compound; space group; system; functional; density of states within about 0.2 eV of the Fermi level [states/eV per atom]; mean Fermi velocity [10⁵ m/s]; energy relative to the unstrained cell [meV/atom]; shear stress [GPa]
Ru₂TaTi; P4/mmm, tetragonal; +4.5% [100]/[001] shear strain; r2SCAN meta-GGA; 0.718; 3.188; 8.856; 4.256